Computed values

crystal; symmetry; functional; mean Bader charge on cesium atoms [e]; mean Bader charge on copper atoms [e]; mean Bader charge on bismuth atoms [e]; mean Bader charge on arsenic atoms [e]
cesium copper bismuth arsenide Cs4Cu2BiAs; Amm2; r2SCAN+rVV10; 0.68; -0.20; -1.13; -1.19